{"compound": "unsupported 5-cation-layer ZrO₂ (111) slab cleaved from the centrosymmetric orthorhombic Pbcn phase", "system": "indexed in a 5.0 × 5.6 × 5.2 Å basis, double-sided H₂O adsorption, 4 per side per 48 Å² cell", "method": "PBEsol on r2SCAN+rVV10 geometries", "remark": "not checked against measurements", "energy of the crystal that it was cut from relative to the bulk monoclinic (P21/c) phase [meV per cation]": 159.5}
{"compound": "pseudomorphic Rh on Pd(100)", "system": "2 monolayers", "method": "r2SCAN+rVV10", "remark": "the program warned about an electronic state; the slab's magnetism may be an artefact", "work function [eV]": 4.94, "shortest distance from the first layer to substrate Pd [Å]": 2.74, "Bader charge per atom of the first layer [e]": 0.10, "magnitude of the top layer's Hirshfeld spin moment per atom [μB]": 0.82, "top layer's d-band centre relative to the Fermi level [eV]": -1.80}
{"compound": "decomposition of surface-bound cyclo[C(C(CH)(CH₂))CCHC(CH₂)CHCH] to adsorbed cyclo[C(C(C)(CH₂))CCHC(CH₂)CHCH] and adsorbed H over Ru(10-15)", "method": "rev-vdW-DF2", "remark": "not checked against measurements", "reaction energy (each species adsorbed separately) [eV]": -0.20}
{"compound": "single oxygen vacancy with 2 extra F near the amorphous SiO₂/amorphous InGaZnO₄ heterointerface (model 2)", "system": "2.3 Å into the a-InGaZnO₄ from interface 1", "method": "HSE", "remark": "one site in one model; the defect moves or rebonds away from this site; an unsure charge correction; a lower structure may be missing; not checked against measurements", "binding energy (positive if bound) relative to 2 separate atoms of interstitial F 7.0 Å into the amorphous InGaZnO4 (Fermi level at the VBM of amorphous InGaZnO4) [eV]": -4.65, "binding energy (positive if bound) relative to 2 separate atoms of interstitial F 7.0 Å into the amorphous InGaZnO4 (Fermi level at mid-gap of amorphous InGaZnO4) [eV]": 1.51, "binding energy (positive if bound) relative to 2 separate atoms of interstitial F 7.0 Å into the amorphous InGaZnO4 (Fermi level at the CBM of amorphous InGaZnO4) [eV]": 1.51}
{"compound": "first transition state in the aqueous cleavage of the Si-Si bond of SiH(SiH3)2-SiH3 (a cluster model of silicon) by H2F3⁻", "system": "3 further explicit waters, etchant at 1 mol/L, associative path; at this point: Si-F forms and 3 H transfers", "method": "ωB97M-V/SMD//B3LYP-D4", "Si-Si Wiberg bond order (bond to the leaving group)": 0.97, "intrinsic atomic orbital charge on the central Si [e]": 0.31, "intrinsic atomic orbital charge on the leaving Si [e]": 0.38, "Si-F Wiberg bond order (forming bond)": 0.24}
{"compound": "the reactant complex of the gas-phase protolysis SiH3N(CH3)2 + HCOOH → SiH3OCHO + HN(CH3)2", "system": "singlet", "method": "PBE0-D3(BJ)//ωB97X-D3(BJ)", "remark": "not checked against measurements", "enthalpy at 298 K relative to the separated reactants [kJ/mol]": -42.4}
{"compound": "clean (110) surface of molybdenum", "system": "reaction Ru(PhEt)(Et-chd) → C16H21Ru* + H* (by C-H scission; Ru(PhEt)(Et-chd) = (1-ethyl-1,4-cyclohexadiene)(ethylbenzene)ruthenium), surface cell area 1.12 nm², p = 10 Pa", "method": "transition-state theory on optB88-vdW//r2SCAN+rVV10", "remark": "r2SCAN+rVV10 missed its lab check on sticking probabilities; assumes that the H is carried off; crowded by its periodic images; the adsorbed molecule has a nearly broken bond", "log10 of the net rate per site in s⁻¹, ignoring competing reactions (150 °C)": 4.2, "log10 of the net rate per site in s⁻¹, ignoring competing reactions (250 °C)": 4.1, "log10 of the net rate per site in s⁻¹, ignoring competing reactions (350 °C)": 4.1, "log10 of the net rate per site in s⁻¹, ignoring competing reactions (450 °C)": 4.0}
{"compound": "the gas-phase dissociative ionization e⁻ + TaOBr2 → TaBr2 + O⁺ + 2 e⁻", "method": "CCSD(T)//ωB97X-D3(BJ)", "remark": "not checked against measurements; a large triples correction; a ground state's spin is unsure", "thermochemical threshold energy at 0 K [eV]": 21.66}
{"compound": "α-cristobalite SiO2(101) with 4.9 single silanols per nm²", "system": "reaction Al-O-H* + HfCl4 → Al-O-HfCl3* + HCl (next cycle's ligand exchange; following O-H* + AlMe3 → O-AlMe2* + CH4 and then O-AlMe2* + H2O → O-AlMe(OH)* + CH4 and then O-AlMe(OH)* + H2O → O-Al(OH)2* + CH4; the grafted Al is bonded to one O and one OH of the surface), 1.63 nm² cell", "method": "r2SCAN+rVV10", "H-Cl distance at the transition state (a bond that the reaction forms) [Å]": 1.30, "Hf-O distance at the transition state (a bond that the reaction forms) [Å]": 1.95, "O-H distance at the transition state (a bond that the reaction breaks) [Å]": 2.00, "Hf-Cl distance at the transition state (a bond that the reaction breaks) [Å]": 2.92, "lower bound on the transition state's imaginary frequency [cm-1]": 128}
{"compound": "dissociative electron attachment to gas-phase InF₂I yielding I⁻ and InF₂", "method": "B2GP-PLYP-D3(BJ)//ωB97X-D3(BJ)", "remark": "not checked against measurements", "thermochemical threshold energy at 0 K [eV]": -0.29}
{"compound": "diamond cubic Si", "space_group": "Fd-3m", "system": "Zn on Si's site next to a vacancy of Si, charge -1, spin 1/2, about Cs symmetry, nucleus: Si with 4 Si at 2.36 to 2.38 Å, 4.01 Å from the atom with the most spin", "method": "PBEsol on HSE06 geometries", "net spin on the atom (in its Voronoi cell) [electrons]": 0.011}
{"compound": "the gas-phase reaction Ge(OiPr)2 → Ge(OiPr) + OiPr", "method": "a collision-limit estimate on ωB97M(2)//PBE0-D3(BJ)", "remark": "not checked against measurements", "log10 of an upper bound on the high-pressure rate constant in s⁻¹ (200 °C)": -24.5, "log10 of an upper bound on the high-pressure rate constant in s⁻¹ (300 °C)": -16.8, "log10 of an upper bound on the high-pressure rate constant in s⁻¹ (400 °C)": -11.3}
{"compound": "Y substituting for Hf at the 180° domain wall on (010) in ferroelectric orthorhombic (Pca2_1) HfO₂", "system": "opposite tetragonal-mode signs in the two domains, no polar-layer offset (locally Pbca), q = -1, defect at nonpolar parent coordinates (0, 0, 0), 53 Å² of DW per defect, DW motion with O crossing the cation plane", "method": "PBEsol on r2SCAN+rVV10 geometries", "remark": "not checked against measurements", "barrier for the same area of wall without the defect [eV]": 0.806}
{"compound": "indium gallium oxide (amorphous, 1 In per 2 Ga)", "system": "interstitial H (charge 0; as H on metal; nearest metals Ga at 2.1 Å, Ga at 2.5 Å, In at 2.5 Å, Ga at 2.6 Å and Ga at 3.1 Å)", "method": "LAK on r2SCAN geometries", "remark": "not checked against measurements; a learned potential made the glass; this form is never the stable one in HSE06", "standard deviation of the whole ESR pattern from In, Ga and H hyperfine splittings [mT]": 25.5, "standard deviation of the whole ESR pattern from In, Ga and H hyperfine splittings (without the nucleus that adds most) [mT]": 12.0, "participation ratio of the spin (as a share of a cell of about 180 atoms)": 0.021}
{"compound": "a-InGaZnO (In:Ga:Zn = 1:4:1)", "system": "O atom (bonded to 1 In and 2 Ga; 3.27 Å from the defect) at an O vacancy (charge +2; the missing O was bonded to 1 In and 2 Ga; nearest metals Ga at 2.4 Å, In at 2.5 Å, Ga at 2.9 Å, Ga at 2.9 Å and Ga at 3.3 Å)", "method": "HSE06 on r2SCAN geometries", "remark": "such values missed their lab check; a learned potential made the glass", "quadrupole coupling C_Q of ¹⁷O [MHz]": 5.44}
{"compound": "cubic copper", "space_group": "Fm-3m", "system": "kink in the A-type step on the (111) surface, from the unreconstructed (15 13 23) vicinal surface, kink spacing 11.4 Å, terrace width 8.3 Å", "method": "GGA-PBEsol", "remark": "the same calculation in r2SCAN+rVV10 missed its lab check; not converged with the slab's thickness or the k-mesh", "kink formation energy [meV]": 148, "mean distance between thermal kinks (estimated at 25 °C for independent kinks) [nm]": 40, "mean distance between thermal kinks (estimated at 200 °C for independent kinks) [nm]": 5.0, "mean distance between thermal kinks (estimated at 400 °C for independent kinks) [nm]": 1.9}